First-principles data

According to PBE0-D3(BJ)//ωB97X-D3(BJ), dissociative ionization of gaseous IrF(NH2) to IrF⁺ + NH2 + 2e⁻ by electron impact (remark: not checked against measurements; a ground state's spin is unsure) has a thermochemical onset at 0 K of 13.07 eV.